Calculated properties

the aqueous reaction H2O + Hf(OH)3(NHHf(OH)3) → Hf(OH)3(NH2) + Hf(OH)4, undissociated molecules at 1 mol/L in pure water, no explicit solvent by DLPNO-CCSD(T)/CBS//B3LYP-D4 plus ωB97M-V/SMD solvation (remark: checked against only a few measurements) => Gibbs free energy of reaction at 25 °C -59.2 kJ mol⁻¹
periodic bulk crystal of HfF₄ (space group C2/c), etch reaction HfF4(s) + 4 H2O(g) → Hf(OH)4(g) + 4 HF(g) by r2SCAN+rVV10 => ΔE_overall per atom removed 4.99 eV
SiI₃OCH₃* → CH₃O* + SiI₃* on the Si-terminated ZrSi₂(021) surface (c < a < b) by r2SCAN+rVV10//rev-vdW-DF2 (remark: not checked against measurements) => ΔE of reaction with adsorbates at infinite separation -1.54 eV
CaTiO₃-based perovskite alloy with 1 Na on the Ca sublattice and 1 Ta on the Ti sublattice per 8 formula units, stress-free P1 structure, one SQS configuration, axes of the pseudocubic cell with a ≤ b ≤ c by r2SCAN+rVV10 (remark: not checked against measurements; the perovskite cell's tilts and polarity may come from its cation order; includes local shifts around the defects) => polar displacement parallel to a averaged over titanium sites 0.015 angstrom, average polar shift of Ti in the b direction 0.009 angstrom, polar displacement parallel to c averaged over titanium sites 0.068 angstrom
amorphous In-Zn oxide (In:Zn = 1:1), O atom (bonded to 3 In; 1.62 Å from the defect) at interstitial H (charge -1; as a hydroxyl; nearest metals In at 2.5 Å, In at 2.7 Å, In at 2.8 Å, In at 2.8 Å and In at 3.1 Å) by r2SCAN (remark: such values missed their lab check; a learned potential made the glass; it may ionize in a larger cell; metals trap two of the electrons, and in HSE06 such forms are almost never as stable as charge +1) => ¹⁷O quadrupole coupling C_Q (eQV_zz/h) 3.55 MHz, quadrupolar asymmetry 0.21
distorted, bare (100) slab of cubic TaN, surface Ta atom (bonded to H and 5 N; 0.6 Å below the adsorbate-free surface's top heavy atom) beside intact adsorbed SiH(NMe2)3, adsorption density 0.65 nm⁻² by PBEsol ΔSCF on r2SCAN+rVV10 geometries (remark: its lab check passed, but had no case like this; the thin slab distorts; the surface is metastable, as it has a lower form; the slab is probably too thin, so it may be 0.4 eV off; its calibration, in a metal, may not carry over) => Ta 4f7/2 core-level binding energy (CLBE, Fermi-level reference, aligned to one measured peak) 23.67 eV
gaseous GeMe2(OMe), name: methoxodimethylgermanium by binary-encounter-Bethe (BEB) theory on G0W0 levels//ωB97X-D3(BJ) (remark: this method missed its lab check) => maximum total electron-impact ionization cross section 15.1 Å²
[Au(C₆H₅N₃)(H₂O)₃]³⁺(aq) ⇌ [Au(C₆H₅N₃)(OH)(H₂O)₂]²⁺(aq) + H⁺(aq), ligand, in any protonation state: benzotriazole by ωB97M-V/SMD//B3LYP-D4 with 12 explicit outer waters (remark: this method missed its lab check; the method's mean absolute error on like measurements is 1.6 log units) => pK_a at 25 °C -4.7, standard Gibbs free energy change for the reaction at 25 °C -27.0 kJ mol⁻¹
NiSi (space group Pnma, #62), randomly distributed substitutional S on Si sites, c = 12.0/100 per lattice site, or 24% relative to Si sites only by PBEsol => typical S–S nearest-neighbor distance 3.18 angstrom, typical distance d(S–Si) to the closest Si atom 2.77 angstrom, typical distance d(S–Ni) to the closest Ni atom 2.21 angstrom, typical Si–Si nearest-neighbor distance 2.66 angstrom, typical distance d(Si–Ni) to the closest Ni atom 2.28 angstrom, typical Ni–Ni nearest-neighbor distance 2.58 angstrom
GaP(110) surface without adsorbates, reaction Mg (adatom) + Ga (top layer) → Mg (top layer) + Ga (adatom) (an adatom's exchange into the top layer), lateral cell area of 1.25 nm² by ωB97M-V//r2SCAN+rVV10 (remark: not checked against measurements) => energy change of the reaction 0.08 eV
breaking of the Si-N bond by H₂PO₄⁻(aq) in SiN_x modeled as the cluster Si(NHSiH₃)F₂-NHSiH₃, 3 additional explicit H₂O, etchant at 1 mol L⁻¹, associative reaction path by r2SCAN-D4/SMD//B3LYP-D4 (remark: this method missed its lab check) => ΔG of the reactant complex vs. separated reactants (25 °C) 11.5 kJ mol⁻¹, ΔG‡(TS1) vs. separated reactants (Si–O formation, 25 °C) 35.8 kJ mol⁻¹, ΔG of the first intermediate (adduct) vs. separated reactants at 25 °C -3.5 kJ mol⁻¹, ΔG‡ of TS2 (2 H transfers) measured from the separated reactants at 25 °C 11.4 kJ mol⁻¹, Gibbs free energy change from the separated reactants to the second intermediate, an adduct, at 25 °C -9.7 kJ mol⁻¹, G(TS3, Si-N breaking) − ΣG(isolated reactants) at 25 °C 0.1 kJ mol⁻¹
gaseous Zr(SiH3)4, name: tetrakis(silyl)zirconium by binary-encounter-Bethe (BEB) theory on G0W0 levels//ωB97X-D3(BJ) (remark: not checked against measurements) => electron-impact total ionization cross section (TICS) at 70 eV 24.9 Å², electron-impact total ionization cross section (TICS) at 100 eV 22.9 Å², electron-impact total ionization cross section (TICS) at 200 eV 16.7 Å², electron-impact total ionization cross section (TICS) at 500 eV 9.21 Å², electron-impact total ionization cross section (TICS) at 1000 eV 5.44 Å²
CNb (space group Fm3̄m, #225), Hf substitutional on Nb (HfNb) by optB86b-vdW on r2SCAN geometries (remark: not checked against measurements) => dissolution energy of Hf with elemental bulk Hf and Nb as reference states -0.87 eV
orthorhombic Hf0.5Zr0.5O2(100) on amorphous SiO2, O atom (bonded to 1 H at 0.96 Å, 1 Si at 1.80 Å and 1 Zr at 2.25 Å; bonded to the added H; 0.8 Å into the amorphous SiO2 from the interface) at interstitial H (charge +1; 1.0 Å into the amorphous SiO2 from the interface) in a stack by PBEsol ΔSCF on HSE06 geometries (remark: atoms' shifts narrowly missed their lab check; one small model of the interface; the alloy is an ordered stand-in; includes this model's interface dipole) => O 1s CLS referenced to the mean line inside the orthorhombic Hf₀.₅Zr₀.₅O₂ without the defect 1.64 eV, initial-state contribution to the O 1s core-level shift, referenced to the mean line in defect-free orthorhombic Hf₀.₅Zr₀.₅O₂ 0.41 eV, final-state contribution to the O 1s core-level shift relative to the average line inside defect-free orthorhombic Hf₀.₅Zr₀.₅O₂ 1.23 eV
4H-SiC (space group P63mc), Al on Si's site next to Sc on Si's site, in its lowest form at each charge by r2SCAN (remark: the pair may not be bound; its two charges lie on unlike sites or axes; not checked against measurements) => (-1/-2) CTL above the VBM 0.87 eV, d(ET − EV)/dp, -1/-2 level 6 meV/GPa, pressure coefficient of EC − ε(-1/-2) -4 meV/GPa
reaction Ni(CH2CHCH2)(Cp)* + O* → Ni(CH2CHCH2)* + cyclo[CH(O)CHCHCHCH]* on Ni(111) by optB88-vdW//rev-vdW-DF2 (remark: this method puts whole depositions too far uphill) => ΔE of reaction with adsorbates at infinite separation -0.49 eV
sphalerite (SZn), Ta interstitial defect (Taᵢ) by HSE06 (remark: a lower state may be missing; a further charge may be stable; this method missed its lab check) => q_min (lowest stable charge state) -1 e
polar orthorhombic (Pca21) Hf₀.₂₅Zr₀.₇₅O₂ with Mg on 6.25% of the cation sites and compensating vacancies on 3.12% of the O sites, fully relaxed, single Zr₂₃Hf₇Mg₂O₆₂ SQS by r2SCAN+rVV10 => mass density 6.771 g/cm³, effective polar phonon wavenumber 297 cm^-1
interstitial H in amorphous In-Al-Zn oxide (In:Al:Zn = 3:1:2), 154-atom sample no. 3 by DD-PBE0 (remark: a learned potential made the glass; the activation energy is too high, to judge by measurements on In-Ga-Zn oxides) => Em (long-range, from the deepest site), q = +1 1.59 eV
cleavage of the Al–N bond by HCl in water for the Al(OH)F(H₂O)-NHAl(OH)₂(H₂O) cluster model of AlN, 1 M pre-complexed etchant, +3 explicit H2O, new metal-ligand bond forms first by LC-ωPBE-D3(BJ)/SMD//B3LYP-D4 (remark: this method missed its lab check; the metal has fewer neighbors than in many solids, so may react far more easily than its film; the metal may hold too few waters; ωB97M-V's barriers on metals are below measured ones; forms with a further bridge, which can be much lower, were left out) => maximum Gibbs energy rise from the reactants or any minimum to a later transition state at 25 °C 87.5 kJ mol⁻¹, log10 of the per-bond transition state theory rate in s⁻¹ at 25 °C with 1 M preformed etchant complex -2.5
anatase TiO₂ co-doped with 1 Dy on Ti and 1 F on O sites per 16 formula units, lowest-energy config. found, stress = 0, SG Pm, ideal anatase axes a ≤ b by r2SCAN+rVV10 (remark: this method missed its lab check; functionals give different space groups; the cell is polar, so this may be a frozen ferroelectric's response) => frequency of the soft mode polarized along a 249 cm^-1, soft-mode frequency along the b axis 239 cm^-1, ω_soft (E ∥ c) 308 cm^-1, soft-mode fraction of the ionic dielectric constant along a 0.55, proportion of the ionic dielectric response along b arising from the soft phonon 0.38, fractional soft-mode contribution to ε_ion along c 0.22
Pt (space group Fm3̄m, #225), unsupported (111) film with a thickness of 0.68 nm, made, slab of 3 atomic layers, ordered H adlayer (7.5 atoms/nm²) on the top surface by RPBE on rescaled PBEsol geometries (remark: not checked against measurements) => E_ads per H atom (vs. ½ H₂, negative = exothermic, ZPE excluded) -0.34 eV
single iron adatom at a close-packed step of Ag(100) by transition-state theory on RPBE with r2SCAN+rVV10's prefactor (remark: the same calculation in r2SCAN+rVV10 missed its lab check on barriers; the adatom is metastable, as it's lower once it enters or rearranges the surface) => hopping rate per path along the step edge, at its foot, at 25 °C 9.7e+06 s⁻¹, hopping rate per path along the step edge, at its foot, at 100 °C 1.2e+08 s⁻¹, hopping rate per path along the step edge, at its foot, at 250 °C 2.3e+09 s⁻¹, hopping rate per path along the step edge, at its foot, at 400 °C 1.2e+10 s⁻¹
commensurately grown Si₀.₅Ge₀.₅ on the (001) surface of silicon, Si atom (bonded to 2 Si at 2.37 Å and 1 Ge at 2.56 Å; 2.0 Å from the defect's centre; 0.8 Å into the Si from the interface) at a Si vacancy (charge 0; 0.7 Å into the Si0.5Ge0.5 from the interface) in a stack by r2SCAN ΔSCF on HSE06 geometries (remark: atoms' shifts narrowly missed their lab check; one small model of the interface; the frozen core made Si's shifts 12% too large in test molecules; includes this model's interface dipole) => ΔBE(Si 2p) vs. the interior average of defect-free Si₀.₅Ge₀.₅ 0.05 eV